Computed values

With PET-OMAD-S (machine-learned potential), we obtain for Mg2CuAlSe4 (I-42m) (+3% biaxial strain in the (100) plane) (remark: without LO-TO splitting) a highest-frequency Γ mode without LO–TO splitting of 337 cm-1.

Calculations on orthorhombic Au1 Ga1 La1 (Imm2) with vdW-DF-cx yield an average DOS within approximately ±0.4 eV of the Fermi level of 0.555 states/eV per atom.

Calculations on Ca2OPo (P4/nmm) with GAM yield a compression modulus of 42 GPa.

Calculations on tetragonal In1 Li1 Mg2 S4 (I-42m) with DFT-PBEsol yield a hole effective mass m$_h$* harmonically averaged over directions of 0.631 m₀, a shear modulus (VRH average) of 17.02 GPa, a VRH Young's modulus of 45.60 GPa, a C$_{11}$ of 58.56 GPa and a C$_{12}$ of 39.78 GPa.

With DFT-HSE06, we obtain for triclinic ordered Nb$_4$Mo$_{0.5}$W$_{0.5}$ (P-1) a calculated band gap of 0.0 eV.

Calculations on Ag2InGaSeTe3 (P1) (at 2 GPa) with DFT-r2SCAN (remark: without LO-TO splitting) yield a highest-frequency Γ mode without LO–TO splitting of 232 cm-1.

With DFT-r2SCAN, we obtain for orthorhombic Cd2 Hg1 Se1 Te2 (Imm2) an electron effective mass m* of 0.04 m₀.

With GFN1-xTB (tight binding), we obtain for rhombohedral ordered Ge$_{0.5}$Si$_{5.5}$C (R3m) (-0.8% uniaxial deformation along [0001]) a calculated band gap of 0.0 eV.